Computed values

- Zr4CoNiGe2Si2 (space group Cm, monoclinic): HSE06 E_f -0.88 eV/atom
- TiVGe2 (space group Pmm2, orthorhombic), (100)-plane biaxial strain: -1.5%: PBEsol theoretical VBM–CBM gap 0.00 eV
- FeNiCu2 (space group I-4m2, tetragonal): EAM (force field) compression modulus 132 GPa
- V5Ge (space group P-62m): MACE-MPA-0 (machine-learned potential) E_f -0.03 eV/atom
- AuCu3-type GdSn3: PBEsol (remark: not the ground state) D(E) averaged from about 0.2 eV below to about 0.2 eV above E_F 0.662 states/eV per atom, electron spin polarization in an energy window around E_F -28.30 %, largest atomic spin magnetic moment 6.689 μB
- Pd7PbSb2 (space group Fmmm, orthorhombic), at the lattice parameters of Pd7PbAs2: r2SCAN+SOC (remark: doubtful) D(E) averaged from about 0.2 eV below to about 0.2 eV above E_F 0.394 states/eV per atom
- GaAl5P5N (space group P3m1, trigonal): PBEsol theoretical minimum vertical band gap 0.618 eV
- Sr2Pb3O8 (space group C2/m, monoclinic): PBEsol theoretical minimum vertical band gap 1.452 eV